Computed values

## RuRh4 [R-3m]
r2SCAN meta-GGA results
cell parameter a: 2.682 Å
c: 32.91 Å
mass per unit volume: 12.45 g/cm³
mean nearest-neighbour (NN) spacing: 2.667 Å
separation of the closest pair of atoms: 2.659 Å

## WFe<sub>2</sub>Al [P4/mmm, no. 123], (1 1 0) face, d<sub>slab</sub> = 16.1 Å
DFT (PBEsol) results
theoretical bandgap: 0.00 eV

## Hf<sub>2</sub>Ta<sub>2</sub>C<sub>3</sub> [R3m, no. 160], (11-20) face, d<sub>slab</sub> = 6.4 Å
DFT (PBEsol) results
E<sub>vac</sub> − E<sub>F</sub>: 3.55 eV

## Pd<sub>8</sub>Si [I4/mmm, no. 139]
r2SCAN meta-GGA results
formation energy from the elements: -0.20 eV/atom

## Pt<sub>2</sub>Ni<sub>2</sub>GeTi [P4mm, no. 99]
DFT (PBEsol) results
cell volume per atom: 13.8 Å3/atom

## Cs<sub>2</sub>AgNbS<sub>4</sub> [P-1, no. 2], Pb dopant on an Ag site (PbAg), 1/4 substitution
DFT-LDA results
theoretical maximum bandgap in the neighbourhood of the Fermi energy: 1.494 eV
theoretical HOMO-LUMO gap: 0.282 eV

## PdCl<sub>2</sub>, two-dimensional crystal
HSE06 hybrid DFT results
electron affinity (EA): 5.06 eV

## Ir<sub>2</sub>Sn<sub>3</sub> [C2/c, no. 15], (0 1 0) face, d<sub>slab</sub> = 9.0 Å
r2SCAN meta-GGA results
surface energy γ: 1.09 J m-2